Simulation summary

- Sr$_2$Ir$_3$Rh in R$\bar{3}$m, #166, neutral strontium monovacancy (V$_{\mathrm{Sr}}$), 24-atom cell, μ$_i$ = μ$_i$(pure element): PET-OMat-S (machine-learned potential) formation energy 2.94 eV
- TaIr$_2$Cu in I4/mmm, #139, palladium-on-iridium substitution (Pd$_{\mathrm{Ir}}$), site fraction 1/16: HISS DOS near E$_F$ (about ±0.4 eV) 0.308 states/eV per atom
- Mg$_2$Pt$_3$Al(0 1 0) in Cmmm, #65, d$_{slab}$ = 6.2 Å: DFT (r2SCAN) work function Φ 4.43 eV
- Sr$_2$MnO$_3$F(1 0 0) in P4/nmm, #129, d$_{slab}$ = 9.5 Å: optB88-vdW (remark: not the ground state) DOS near E$_F$ (about ±0.2 eV) 0.099 states/eV per atom, near-E$_F$ spin polarization 100 %, largest single-site spin moment (m$_{max}$) 3.533 μB
- Pt$_2$Ni$_3$Sn$_4$(11$\bar{2}$0) in P3m1, #156, d$_{slab}$ = 6.2 Å: DFT (r2SCAN) surface energy 1.17 J/m²
- SrHgSn in Cmc21, neutral Hg vacancy, 24-atom cell, from the pure elements: vdW-DF3-opt1 (remark: doubtful: it includes the strain energy of another functional's geometry) formation energy 1.15 eV
- Mg$_2$Ga(10$\bar{1}$0) in P$\bar{6}$2m, #189, d$_{slab}$ = 13.4 Å: DFT (r2SCAN) DOS near E$_F$ (about ±0.2 eV) 0.273 states/eV per atom
- tantalum mononitride(1 1 0) in I4$_1$md, #109, d$_{slab}$ = 17.4 Å: DFT (r2SCAN) valence band maximum below the vacuum level 3.11 eV
- ScHf5N5 in P-1, P substituting for N (site 2 of 3), 1 in 15: r2SCAN+SOC DOS near E$_F$ (about ±0.4 eV) 0.315 states/eV per atom
- ordered GaGeTe$_{0.5}$S$_{0.5}$ in P2/m, #10: PET-OMat-S+D3(BJ) (machine-learned potential) bulk modulus K 39 GPa
- ordered ZrSb$_{0.5}$P$_{0.5}$(11$\bar{2}$0) in P6$_3$/mmc, #194, d$_{slab}$ = 9.5 Å: r2SCAN+SOC (remark: doubtful: it includes the strain energy of another functional's geometry) surface energy 1.60 J/m²
- Ba2YS3 in P-3m1: HISS DOS near E$_F$ (about ±0.2 eV) 0.272 states/eV per atom
- La$_2$Cu$_3$GaGe$_4$ in P$\bar{4}$m2, #115, indium-on-germanium substitution (In$_{\mathrm{Ge}}$) (site 1 of 3), site fraction 1/16: hybrid DFT (HSE06) substitutional energy 0.29 eV
- ordered CdSi$_{0.5}$Ge$_{0.5}$P$_{1.5}$As$_{0.5}$ in P1, #1: GLLB-SC directionally averaged hole effective mass (harmonic mean) 0.241 m0
- γ-Nb$_4$N$_3$ in I4/mmm, #139, tungsten-on-niobium substitution (W$_{\mathrm{Nb}}$) (5-fold site), site fraction 1/20: DFT (r2SCAN) unit-cell parameter a 4.383 Å, cell parameter along the c axis 8.631 Å, average of the 5 shortest interatomic distances from the doping site 2.188 Å, change in average atomic volume -0.391 %
- HfTaNb$_4$B$_8$ in C2/m, #12: PET-OMat-S (machine-learned potential) speed of sound (shear waves, polycrystal) 4.725 km s⁻¹, Debye temperature Θ$_D$ from the average sound velocity 704.5 K
- TbCoC in P4$_2$/mmc, #131: PBEsol+DMFT maximum long-time d-shell magnetic moment in the paramagnetic phase 0.575 μB, largest instantaneous d-shell moment m$_{inst}$ 1.521 μB
- Y$_6$ZnTe$_2$ in P$\bar{6}$2m, #189, neutral zinc-on-tellurium antisite defect (Zn$_{\mathrm{Te}}$), 27-atom simulation cell: DFT-PBEsol DOS near E$_F$ (about ±0.4 eV) 1.289 states/eV per atom
- cubic BaFeO$_3$, arsenic-on-iron substitution (As$_{\mathrm{Fe}}$), site fraction 1/7: hybrid DFT (HSE06) (remark: doubtful: the result may have an error that comes from the set-up or the analysis) largest single-site spin moment (m$_{max}$) 3.712 μB
- Sc2PdGa3 in P63/mmc: DFT (r2SCAN) unit-cell parameter a 5.292 Å, cell parameter along the c axis 8.396 Å, mass per unit volume 6.614 g/cm^3, mean nearest-neighbor separation 2.743 Å, smallest interatomic separation 2.588 Å
- TiCoNiZn(1 0 0) in I$\bar{4}$m2, #119, d$_{slab}$ = 3.8 Å: DFT-PBEsol DOS near E$_F$ (about ±0.2 eV) 0.926 states/eV per atom
- TiAl$_5$ in Cmmm, #65: PET-OMAD-S (machine-learned potential) E$_{form}$ -0.23 eV atom⁻¹
- Ti$_4$GaC$_2$S in P$\bar{6}$m2, #187: rev-vdW-DF2 DOS near E$_F$ (about ±0.4 eV) 0.355 states/eV per atom
- Ti$_5$Co$_6$Ni in C2/m, #12, neutral titanium-on-cobalt antisite defect (Ti$_{\mathrm{Co}}$) (next to 5 Co, 1 Ni and 7 Ti), 24-atom cell, μ$_i$ = μ$_i$(pure element): GAM (remark: doubtful: it includes the strain energy of another functional's geometry) formation energy 1.28 eV
- orthorhombic ruthenium diboride, aluminum-on-ruthenium substitution (Al$_{\mathrm{Ru}}$), site fraction 1/8: r2SCAN-L DOS near E$_F$ (about ±0.4 eV) 0.281 states/eV per atom
- TiTaSn4 in I4/mcm, V substituting for Ta, 1 in 4: DFT (r2SCAN) DOS near E$_F$ (about ±0.4 eV) 0.589 states/eV per atom
- Al$_2$GeSiO$_7$ in Cc, #9, neutral oxygen monovacancy (V$_{\mathrm{O}}$) (site 4 of 7), 44-atom cell, μ$_i$ = μ$_i$(pure element): r2SCAN+rVV10 formation energy 5.21 eV
- In$_6$AlP$_5$Sb$_2$ in P1, #1, germanium-on-antimony substitution (Ge$_{\mathrm{Sb}}$) (site 1 of 2), site fraction 1/4: hybrid DFT (HSE06) (remark: doubtful) total magnetization of the cell 0.000 μB, largest single-site spin moment (m$_{max}$) 0.000 μB
- ordered Mo$_{0.5}$W$_{0.5}$Pt$_2$ in Pmmn, #59: DFT (r2SCAN) DOS near E$_F$ (about ±0.4 eV) 0.533 states/eV per atom
- manganese mononitride(1 1 0) in I4/m, #87, d$_{slab}$ = 15.8 Å: hybrid DFT (HSE06) (remark: doubtful: it includes the strain energy of another functional's geometry) surface energy 0.93 J/m²
- Fe$_6$Co$_2$Pt in Immm, #71: DFT (r2SCAN) E$_{form}$ -0.18 eV atom⁻¹
- TiNb$_2$Zn$_6$(10$\bar{1}$0) in P6/mmm, #191, d$_{slab}$ = 6.3 Å: TM work function Φ 4.91 eV